Calculated properties

crystal & symmetry & system & functional & remark & result \\
\hline
NiSi (nickel monosilicide) & No. 62 & self-supporting film (orientation (001), thickness 1.11 nm), 16 atomic layers, Si termination top and bottom, bulk-truncated d$_{12}$(Si–Ni) = 0.59 Å, ordered F adatoms (5.9 nm⁻²) on the top face only, 300 K, I ∥ [010], site-projected within atomic spheres & DFT-r2SCAN & - & ballistic conductance projected onto the F adsorbate, normalized to the total 0.8 %; proportion of the total ballistic conductance G$_{bal}$ in atomic plane 1 from the top (a plane of silicon) 2.4 %; proportion of the total ballistic conductance G$_{bal}$ in atomic plane 2 from the top (a plane of nickel) 11.5 %; proportion of the total ballistic conductance G$_{bal}$ in atomic plane 3 from the top (a plane of nickel) 8.0 %; proportion of the total ballistic conductance G$_{bal}$ in atomic plane 4 from the top (a plane of silicon) 2.2 %; proportion of the total ballistic conductance G$_{bal}$ in atomic plane 5 from the top (a plane of silicon) 2.3 % \\
interstitial H near the interface of nitrided SiO2 on Si0.75Ge0.25(110) strained to Si & - & 9.5 Å deep in Si$_{0.75}$Ge$_{0.25}$ from interface 1, bonded to 2 Si in the +1 charge state and to 1 Si in the -1 state & DFT-HSE06 & one site in one model; a metastable level; this method missed its lab check & Fermi level position above the Si$_{0.75}$Ge$_{0.25}$ VBM where the stable charge state changes between +1 and 0 0.72 eV; distance below the Si$_{0.75}$Ge$_{0.25}$ CBM of the Fermi level at which charge states +1 and 0 have equal formation energy 0.18 eV; thermodynamic charge-state transition energy (+1/0) measured from the valence band top of amorphous SiO$_2$ 4.48 eV; E$_C$ − E$_t$ (+1/0, a-SiO$_2$) 2.99 eV; Fermi level position above the Si$_{0.75}$Ge$_{0.25}$ VBM where the stable charge state changes between 0 and -1 0.28 eV; distance below the Si$_{0.75}$Ge$_{0.25}$ CBM of the Fermi level at which charge states 0 and -1 have equal formation energy 0.62 eV \\